First-principles data

Compound; Symmetry; Functional; Remark; ΔHf [eV per atom]; expt.
CuLu2N3; Immm; HSE06; doubtful: it includes the strain energy of another functional's geometry; -0.85; -
Sr2V2O7; C2/m; HSE06; -; -2.91; -
Au2CdGeSe2Te2; Fmm2; HSE06; doubtful: it includes the strain energy of another functional's geometry; -0.21; -
zinc selenide (ZnSe); R-3m; r2SCAN+D3(BJ); -; -0.67; ZnSe (F-43m): formation enthalpy -163 kJ/mol (298 K)
Br2Cl4Rb2Te; I4/mmm; r2SCAN; -; -1.42; -
CaLaSe2; P4/mmm; LDA; -; -2.05; -
MgIn2Se4; I-4; optPBE-vdW; -; -0.77; -
WSTe; Aem2; r2SCAN+rVV10; -; -0.24; -